O vacancy with added H and F near the a-SiO2/a-InGaZnO4 interface, 0.8 Å into the amorphous InGaZnO4 from interface 1 / r2SCAN (remark: one site in one model; shallow levels aren't counted) / stable defect charge from VBM to CBM of amorphous InGaZnO4: 2 e